DFT results

DFT-PBEsol gives the (100) face of IrFe5 (Cmmm) (slab thickness = 8.1 Å) a work function of 4.99 eV.

DFT (LDA) predicts that the (11-20) surface of BaNiGe2 (R-3m) (8.1 Å film) has a work function of 3.31 eV.